At the HSE06 ΔSCF level, an O atom (bonded to 2 Al at 1.79 to 1.86 Å and 1 Zr at 2.06 Å; 2.9 Å from the defect's centre; 1.0 Å into the amorphous Al2O3 from the interface) at interstitial H (charge +1; at the interface) in a stack of a-ZrO$_{2}$ on a-Al$_{2}$O$_{3}$ (remark: atoms' shifts narrowly missed their lab check; one small model of the interface) shows a XPS binding-energy shift of O 1s from the same atom's defect-free value of 0.21 eV.